Within rev-vdW-DF2//r2SCAN+rVV10, the reaction Ru(tmm)(CO)3 → C7H5O3Ru* + H* (by C-H scission; Ru(tmm)(CO)3 = tricarbonyl(trimethylenemethane)ruthenium) at a full inhibitor layer of FC6H4NH2 (bound by FC6H4NH2 → C6H5NF* + ½ H2; 2.5 per nm²), less one molecule per cell, on pristine Ru(0001) (lateral cell area: 1.57 nm²) (remark: not checked against measurements; the top may be a constrained point on the way into the layer) is found to have a TS energy relative to separated reactants of 0.15 eV and a transition-state energy difference between the inhibited and uninhibited surfaces (inhibited − uninhibited, each at its best site) of 3.19 eV.
The reaction [C6H6N]* + HfCl4 → Cl* + [C6H6N]HfCl3 at a full inhibitor layer of aniline (bound by aniline + OH* → C6H6N* + H2O; 4.6 per nm²), less one molecule per cell, on OH-covered m-HfO2(-111) (terminal hydroxyls: 2.3 nm⁻², bridging hydroxyls: 2.3 nm⁻²) (lateral cell area: 1.31 nm²) was studied in ωB97M-V//r2SCAN+rVV10 (remark: not checked against measurements), where its adsorbed-product state energy with respect to the isolated reactants equals -1.00 eV and its reaction energy to the fully separated products, referenced to the separated reactants equals 0.56 eV.
Within transition-state theory on r2SCAN+rVV10, the reaction [C4H9S]* + TaCl5 → Cl* + [C4H9S]TaCl4 at a full inhibitor layer of butanethiol (bound by BuSH → C4H9S* + ½ H2; 6.1 per nm²), less one molecule per cell, on pristine W(110) (1.48 nm² supercell, gas pressure 10 Pa) (remark: not checked against measurements; from a constrained structure, not a true saddle; other bonds change too; the adsorbed precursor is ionized, so this holds only at about one per cell; the reference layer relaxed to a lower form; the top may be a constrained point on the way into the layer; with estimated vibrations) is found to have a log10 of the net turnover frequency in s⁻¹ at 250 °C, neglecting competing reactions of -5.5, a log10 of the net turnover frequency in s⁻¹ at 400 °C, neglecting competing reactions of -3.1 and a log10 of the net turnover frequency in s⁻¹ at 550 °C, neglecting competing reactions of -1.5.
The reaction O-H* + AlHMe2 → O-AlHMe* + CH4 (AlHMe2 = hydridodimethylaluminium) on a-SiO2 slab with 4.1 surface OH per nm² (1.45 nm² supercell, gas pressure 10 Pa) was studied in transition-state theory on ωB97M-V//r2SCAN+rVV10 (remark: r2SCAN+rVV10 missed its lab check on sticking probabilities; one patch of a glass that a learned potential made; the slab has a lower form), where its log10 of the net turnover frequency in s⁻¹ at 150 °C, neglecting competing reactions equals 4.5, its log10 of the net turnover frequency in s⁻¹ at 250 °C, neglecting competing reactions equals 4.5, its log10 of the net turnover frequency in s⁻¹ at 350 °C, neglecting competing reactions equals 4.3 and its log10 of the net turnover frequency in s⁻¹ at 450 °C, neglecting competing reactions equals 3.8.
Within transition-state theory on optB88-vdW//r2SCAN+rVV10, the reaction RuCpEt(CO)2 → Ru(C5H5)(CO)2* + Et* (RuCpEt(CO)2 = dicarbonyl(cyclopentadienyl)(ethyl)ruthenium) at a full inhibitor layer of acetic acid (bound by AcOH → C2H3O2* + ½ H2; 5.6 per nm²), less one molecule per cell, on clean TiN(100) (1.78 nm² supercell, gas pressure 10 Pa) (remark: not checked against measurements; with estimated vibrations) is found to have an Arrhenius activation energy Ea with the adsorbed state as initial state, T = 250 °C of 1.66 eV, a log10 of the rate constant from the adsorbed state in s⁻¹ at 250 °C of -2.3, a log10(k_rev/s⁻¹) at 250 °C of 6.5 and a log10 of the site-normalised forward rate (s⁻¹) at 250 °C, reverse step neglected of -4.1.
Bis(ethylcyclopentadienyl)ruthenium adsorbed on a full inhibitor layer of butylsilane (bound by SiH3(nBu) → SiC4H11* + ½ H2; 6.1 per nm²), less one molecule per cell, on pristine Cu(111) (lateral cell area: 1.48 nm²) was studied in rev-vdW-DF2//r2SCAN+rVV10 (remark: not checked against measurements), where its molecular ΔE_ads (negative for binding) equals -0.75 eV.